formula	space group	case	method	remark	result
amorphous InGaZnO4	-	In atom (with a share of the trapped electrons; neighbours O at 2.11, 2.13, 2.27 and 2.56 Å; nearest metal In at 2.94 Å; 3.6 Å from the defect) at interstitial H (charge -1; as a hydroxyl; nearest metals Zn at 2.2 Å, Ga at 2.2 Å, Ga at 2.6 Å, Zn at 2.8 Å and In at 3.1 Å)	r2SCAN ΔSCF	not checked against measurements; a learned potential made the glass; metals trap two of the electrons, and in HSE06 such forms are almost never as stable as charge +1; includes a lasting rearrangement of the glass; without the cell's charged background, about 0.2 eV higher per unit of positive charge	In 3d chemical shift in binding energy, referenced to the average of all In sites in the defect-free film -0.31 eV
amorphous multicomponent oxide with In, Ga and Zn cations in a mole ratio of 5:1:6	-	In atom (neighbours O at 2.12, 2.14, 2.17, 2.27, 2.33 and 2.41 Å; nearest metal Zn at 3.02 Å), defect-free, melt-quenched sample 4	HSE06 ΔSCF on r2SCAN geometries	not checked against measurements; a learned potential made the glass	In 3d chemical shift in binding energy, referenced to the average of all In sites in the defect-free film 0.04 eV
amorphous In-Ga-Zn oxide (In:Ga:Zn = 10:1:1)	-	metal atom (of those within 4 Å) whose 1s level changes most at an O vacancy (charge +2)	LAK ΔSCF on r2SCAN geometries	not checked against measurements; a learned potential made the glass; without the cell's charged background, about 0.2 eV higher per unit of positive charge; some sites aren't minima in HSE06; some sites include a lasting rearrangement of the glass	ΔEB(In 3d) relative to the In average in the defect-free film (mean of 16 sites where the atom is In) 0.40 eV; lowest In 3d chemical shift from the mean indium binding energy in the defect-free film (16 sites where the atom is indium) -0.09 eV; highest In 3d core-level shift among 16 In sites, relative to the mean In 3d binding energy of the defect-free film 1.01 eV
amorphous multicomponent oxide with In, Ga and Zn cations in a mole ratio of 2:1:1	-	metal atom (of those within 4 Å) whose 1s level changes most at interstitial H (charge +1)	r2SCAN ΔSCF	not checked against measurements; a learned potential made the glass; without the cell's charged background, about 0.2 eV higher per unit of positive charge; some sites include a lasting rearrangement of the glass	ΔEB(In 3d) relative to the In average in the defect-free film (mean of 17 sites where the atom is In) 0.21 eV; lowest In 3d chemical shift from the mean indium binding energy in the defect-free film (17 sites where the atom is indium) -0.18 eV; highest In 3d core-level shift among 17 In sites, relative to the mean In 3d binding energy of the defect-free film 0.65 eV; mean In 3d binding energy of the 9 sites bound to 5 O minus that of all In atoms in the defect-free film 0.25 eV; mean In 3d binding energy of the 8 sites bound to 6 O minus that of all In atoms in the defect-free film 0.16 eV
bixbyite In2O3	Ia-3	Se on O's site, charge +2, atom: In with 4 O at 2.06 to 2.14 Å and 1 Se at 2.45 Å, 2.4 Å from the defect	HSE06 ΔSCF on r2SCAN geometries	such values missed their lab check, which had only other elements	In 3d XPS chemical shift vs. the equivalent site in the defect-free crystal 1.05 eV; In 3d core-level binding energy shift relative to the average over In sites in the perfect crystal 1.07 eV
amorphous HfO2 on amorphous InGaZnO4	-	In atom (bonded to 5 O at 2.13 to 2.33 Å; 0.9 Å into the amorphous InGaZnO4 from the interface) in a stack	HSE06 ΔSCF	atoms' shifts narrowly missed their lab check; one small model of the interface	In 3d XPS peak shift towards higher binding energy from the average position inside the amorphous InGaZnO4 0.13 eV
amorphous InGaZnO4 with an amorphous Al2O3 overlayer	-	In atom (bonded to 2 O at 2.15 to 2.18 Å and 1 Al at 2.68 Å; 1.3 Å from the defect's centre; 1.1 Å into the amorphous Al2O3 from the interface) at an O vacancy (charge 0; 2.0 Å into the amorphous Al2O3 from the interface) in a stack	HSE06 ΔSCF	atoms' shifts narrowly missed their lab check; one small model of the interface; includes a wider rearrangement of the stack; not converged with the cell's size	In 3d core-level shift (CLS) referenced to the same atom in the defect-free cell 0.04 eV
amorphous In-Ga-Zn oxide (In:Ga:Zn = 2:3:1)	-	In atom (with a share of the trapped electrons; neighbours O at 2.12, 2.17, 2.33, 2.38 and 2.53 Å; nearest metal Zn at 2.70 Å; 2.52 Å from the defect) at interstitial H (charge -1; as a hydroxyl; nearest metals Ga at 2.3 Å, Ga at 2.4 Å, Ga at 2.5 Å, In at 2.5 Å and In at 2.8 Å)	LAK ΔSCF on r2SCAN geometries	not checked against measurements; a learned potential made the glass; it may ionize in a larger cell; metals trap two of the electrons, and in HSE06 such forms are almost never as stable as charge +1; without the cell's charged background, about 0.2 eV higher per unit of positive charge	In 3d chemical shift in binding energy, referenced to the average of all In sites in the defect-free film -1.18 eV
amorphous multicomponent oxide with In, Ga and Zn cations in a mole ratio of 2:1:2	-	In atom (neighbours O at 2.03, 2.06, 2.08 and 2.08 Å; nearest metal Zn at 3.03 Å), defect-free, melt-quenched sample 4	r2SCAN ΔSCF	not checked against measurements; a learned potential made the glass	In 3d chemical shift in binding energy, referenced to the average of all In sites in the defect-free film 0.15 eV
amorphous In-Ga-Zn oxide (In:Ga:Zn = 4:1:1)	-	In atom (with a share of the trapped electrons; neighbours O at 2.08, 2.10 and 2.15 Å; nearest metal In at 2.86 Å; 1.48 Å from the defect) at an O vacancy (charge 0; the missing O was bonded to 3 In; nearest metals In at 1.5 Å, In at 1.9 Å, In at 2.9 Å, In at 3.5 Å and In at 3.7 Å)	HSE06 ΔSCF on r2SCAN geometries	not checked against measurements; a learned potential made the glass; the structure isn't a minimum in HSE06	In 3d chemical shift in binding energy, referenced to the average of all In sites in the defect-free film -0.50 eV
amorphous multicomponent oxide with In, Ga and Zn cations in a mole ratio of 1:1:4	-	In atom (neighbours O at 2.08, 2.13, 2.14, 2.16 and 2.62 Å; nearest metal Zn at 3.02 Å; 2.49 Å from the defect) at interstitial H (charge +1; as a hydroxyl; nearest metals Zn at 2.3 Å, Zn at 2.4 Å, Zn at 2.4 Å, In at 2.5 Å and Zn at 2.6 Å)	HSE06 ΔSCF on r2SCAN geometries	not checked against measurements; a learned potential made the glass; includes a lasting rearrangement of the glass; without the cell's charged background, about 0.2 eV higher per unit of positive charge	In 3d chemical shift in binding energy, referenced to the average of all In sites in the defect-free film 0.76 eV
amorphous multicomponent oxide with In, Ga and Zn cations in a mole ratio of 1:2:1	-	In atom (neighbours O at 2.03, 2.12, 2.14, 2.16, 2.26 and 2.59 Å; nearest metal Ga at 3.24 Å; 2.59 Å from the defect) at interstitial H (charge +1; as a hydroxyl; nearest metals In at 2.5 Å, Ga at 2.5 Å, In at 2.6 Å, Ga at 3.0 Å and Ga at 3.0 Å)	HSE06 ΔSCF on r2SCAN geometries	not checked against measurements; a learned potential made the glass; includes a lasting rearrangement of the glass; without the cell's charged background, about 0.2 eV higher per unit of positive charge	In 3d chemical shift in binding energy, referenced to the average of all In sites in the defect-free film 0.09 eV
amorphous In-Ga-Zn oxide (In:Ga:Zn = 3:1:2)	-	In atom (with a share of the trapped electrons; neighbours O at 2.06, 2.07, 2.17, 2.26 and 2.27 Å; nearest metal In at 3.02 Å; 4.7 Å from the defect) at an O vacancy holding one H (charge -1; as H on metal; the missing O was bonded to 2 In, 1 Ga and 1 Zn; nearest metals Zn at 1.9 Å, Ga at 2.0 Å, In at 2.1 Å, In at 2.4 Å and Ga at 3.4 Å)	LAK ΔSCF on r2SCAN geometries	not checked against measurements; a learned potential made the glass; it may ionize in a larger cell; metals trap two of the electrons, and in HSE06 such forms are almost never as stable as charge +1; without the cell's charged background, about 0.2 eV higher per unit of positive charge	In 3d chemical shift in binding energy, referenced to the average of all In sites in the defect-free film -0.34 eV
amorphous In-Ga oxide (In:Ga = 3:1)	-	In atom (neighbours O at 2.12, 2.14, 2.15, 2.19 and 2.56 Å; H at 1.82 Å; nearest metal In at 3.13 Å; 1.82 Å from the defect) at interstitial H (charge -1; as H on metal; nearest metals In at 1.8 Å, In at 1.9 Å, Ga at 3.1 Å, In at 3.2 Å and In at 3.4 Å)	HSE06 ΔSCF on r2SCAN geometries	not checked against measurements; a learned potential made the glass; usually not the lowest form at this charge; includes a lasting rearrangement of the glass; without the cell's charged background, about 0.2 eV higher per unit of positive charge	In 3d chemical shift in binding energy, referenced to the average of all In sites in the defect-free film -0.14 eV
amorphous InGaZnO4 with an amorphous SiO2 overlayer	-	In atom (bonded to 5 O at 1.99 to 2.34 Å; 2.9 Å from the defect's centre; 0.5 Å into the amorphous SiO2 from the interface) at an O vacancy with added Cl (charge +1; 0.6 Å into the amorphous InGaZnO4 from the interface) in a stack	PBEsol ΔSCF on HSE06 geometries	atoms' shifts narrowly missed their lab check; one small model of the interface; includes a wider rearrangement of the stack; includes this model's interface dipole	In 3d core-level shift with respect to the mean binding energy in the interior of a-InGaZnO4 without the defect 0.43 eV; initial-state contribution to the In 3d core-level shift relative to the mean line position inside defect-free amorphous InGaZnO4 0.19 eV; In 3d final-state shift, referenced to the mean peak position in the interior of the pristine amorphous InGaZnO4 0.24 eV
cubic InP	F-43m, No. 216	P_In, charge 0, atom: In with 4 P at 2.52 to 2.58 Å, 4.1 Å from the defect	PBEsol ΔSCF on r2SCAN geometries	such values missed their lab check, which had only other elements; one k-point can split like atoms by about 0.3 eV	In 3d core-level shift relative to the perfect crystal -0.23 eV